Simulation summary

A Cu-on-Rh substitution (site 3 of 3) in Ru₅Rh₃Pt₂ in P3m1, #156 (dopant: Cu, 16.7%) was studied in r²SCAN, where its a equals 2.716 angstrom, its unit-cell edge length c equals 21.73 angstrom, its ⟨dNN⟩ (dopant site, 12-fold coordination) equals 2.680 angstrom and its per-atom volume change ΔV/V0 equals -0.576 %.
Within r²SCAN, SrY₄Se₅ in R3̄m, #166 is found to have an a of 4.142 angstrom and a unit-cell edge length c of 50.55 angstrom.
Within r²SCAN, In substituting for Mn in MgMnHfSe4 in Imma (1 in 4) is found to have an a of 7.876 angstrom, a unit-cell edge length b of 7.780 angstrom, a unit-cell edge length c of 11.33 angstrom, a ⟨dNN⟩ (dopant site, 6-fold coordination) of 2.770 angstrom and a per-atom volume change ΔV/V0 of 0.844 %.
In5AlN5As in P3m1 was studied in r²SCAN, where its a equals 3.543 angstrom and its unit-cell edge length c equals 18.09 angstrom.
Within r²SCAN, a N-on-C substitution (site 2 of 2) in Si₄C₃Ge in Pmm2, #25 (dopant: N, 8.33%) (remark: doubtful: the cells may differ in a second way, such as a distortion that only some of them made, so their differences needn't come from the stated change) is found to have an a of 3.086 angstrom, a unit-cell edge length b of 6.933 angstrom, a unit-cell edge length c of 4.609 angstrom, a ⟨dNN⟩ (dopant site, 4-fold coordination) of 2.025 angstrom and a per-atom volume change ΔV/V0 of 0.181 %.
Within r²SCAN, Sr₂InAg₄Ga₃ in P4̄m2, #115 is found to have an a of 4.508 angstrom, a unit-cell edge length c of 11.15 angstrom, a mass density of 6.819 g cm⁻³, a ⟨dNN⟩ of 2.806 angstrom and an average distance between In and its 4 nearest neighbours of 2.779 angstrom.
Within GGA-PBEsol, a slab model of the (001) surface of PtPd₃Ag₂ (roughly 8 angstroms thick, using the ordered phase's crystallographic axes) is found to have an a of 2.754 angstrom, a unit-cell edge length b of 7.937 angstrom, a ⟨dNN⟩ of 2.707 angstrom and a thickness t measured between outermost atomic centres of 7.049 angstrom.
LaCuO₃ in P2₁/c, #14 was studied in HSE, where its a equals 7.120 angstrom, its unit-cell edge length b equals 5.038 angstrom, its unit-cell edge length c equals 9.334 angstrom, its mass density equals 5.521 g cm⁻³, its ⟨dNN⟩ equals 1.923 angstrom and its β angle of the conventional unit cell equals 115.9 degrees.